First-principles data

According to DFT (r2SCAN), neutral Vac_Sn (site 1 of 5) in Si7Ge2Sn5 (space group P1, triclinic) (42-atom simulation cell, with respect to the elemental phases) (remark: doubtful) has a formation energy of 1.8 eV. At the DFT (PBEsol) level, Ti5WMn4 (space group P4/mmm, tetragonal) shows a bulk modulus of 200 GPa. According to hybrid DFT (HSE06), Sc_Ag in L1₂-ordered Pt3Ag (1-in-8 replacement) has a substitution energy of -4.9 eV. At the hybrid DFT (HSE06) level, the (010) surface of CdZnS2 (space group Cm) (7.9 Å film) shows a calculated band gap of 3.0 eV. At the DFT (r2SCAN) level, Hg substituting for Cu (4-fold site) in Cu3InO6 (space group C2/m) (1 in 9) shows a density of states within about 0.4 eV of the Fermi level of 0.213 states/eV per atom and a spin polarisation near the Fermi level of -52.16 %. According to vdW-DF2, a GaAl2PSb2(100) slab (space group Imm2, orthorhombic) (6.3 Å thick layer) has a calculated smallest direct gap of 0.627 eV. According to DFT (r2SCAN), neutral Vac_Se in AgGa2Se4 (space group P-42m, tetragonal) (supercell of 28 atoms) has a density of states within about 0.4 eV of the Fermi level of 0.347 states/eV per atom. According to hybrid DFT (HSE06), NaCl-type NpP has a density of states within about 0.4 eV of the Fermi level of 0.553 states/eV per atom, a spin polarisation near the Fermi level of 51.05 % and a largest spin moment on one atom of 3.178 μB. In the lab, NpP (Fm-3m) shows an ordered moment of 2.3 μB (NaCl type, for Np, larger of two moments in 3+3- structure). According to hybrid DFT (HSE06), Cd_Pd in PdNi7 (space group Fm-3m, cubic) (1-in-4 replacement) (remark: doubtful: the average over energy may be far from the value at the Fermi level itself, and can even change the other way) has a spin polarisation near the Fermi level of -52.81 %. According to DFT (PBEsol), Rb2GeClI3 (space group Immm, orthorhombic) has a bulk modulus of 17 GPa. At the HISS level, the (010) surface of Ag2SiSeTe2 (space group Cmc21) (11.1 Å film) shows a calculated band gap of 1.9 eV. According to N12, TaRuAu (space group I4mm, tetragonal) has a volume of 16 Å³/atom. According to SCAN, Sb_Te (site 5 of 6) in ordered Zn0.5Cd0.5Te (space group P3m1, trigonal) (1-in-18 replacement) has a calculated widest gap near the Fermi level of 0.731 eV and a calculated gap between filled and empty levels of 0.000 eV. At the DFT (LDA) level, the (11-20) surface of NaIrS2 (space group P-3m1) (7.3 Å film) (remark: doubtful: it includes the strain energy of another functional's geometry) shows a surface energy of 1.4 J/m2. According to DFT (LDA), LaNi4Si (space group Cmmm, orthorhombic) has a density of states within about 0.4 eV of the Fermi level of 0.614 states/eV per atom. According to SG4, a Bi2Si2O7(110) slab (space group C2/m, monoclinic) (11.1 Å thick layer) has an electron affinity of 3.2 eV. At the DFT (PBEsol) level, neutral Ni_Cu (next to 8 Cu and 4 Ni) in Co2Ni3Cu2 (space group I4mm, tetragonal) (35-atom simulation cell, with respect to the elemental phases) shows a formation energy of 0.1 eV. According to DFT (PBEsol), a CrIr2Rh(100) slab (space group Ama2, orthorhombic) (8.5 Å thick layer) (remark: doubtful) has a surface energy of 2.8 J/m2. According to DFT (r2SCAN), neutral Vac_Ge (next to 2 Ge, 2 Pd and 4 Pt) in Pt7PdGe3Si5 (space group Pm, monoclinic) (supercell of 32 atoms) has a density of states within about 0.4 eV of the Fermi level of 0.232 states/eV per atom. At the DFT (PBEsol) level, Mn_Ni (4-fold site) in Ca2CoNi3As4 (space group C222, orthorhombic) (1-in-9 replacement) (remark: doubtful) shows a density of states within about 0.4 eV of the Fermi level of 0.577 states/eV per atom, a spin polarisation near the Fermi level of -8.99 %, a net spin moment of the cell of 0.571 μB and a largest spin moment on one atom of 2.074 μB. At the r2SCAN+SOC level, neutral H_i in HfPdSn (space group P63mc, hexagonal) (36-atom simulation cell, with respect to the elemental phases) (remark: doubtful: it includes the strain energy of another functional's geometry) shows a formation energy of 0.8 eV. According to PBEsol+DMFT, SrRh2B2 (space group Fddd) has a largest lasting moment of a d shell in the paramagnet of 0.023 μB, a largest instantaneous moment of a d shell of 1.209 μB and a mass enhancement of the quasiparticles of 1.032. At the SG4 level, Cu_In (site 2 of 2) in InSb-IV (space group Cmcm, orthorhombic) (1-in-12 replacement) (remark: doubtful: it includes the strain energy of another functional's geometry) shows a substitution energy of 0.8 eV. At the DFT (PBEsol) level, Pd_Si (9-fold site) in Ta5Si3 (space group Fmmm, orthorhombic) (1-in-12 replacement) shows a density of states within about 0.4 eV of the Fermi level of 0.336 states/eV per atom.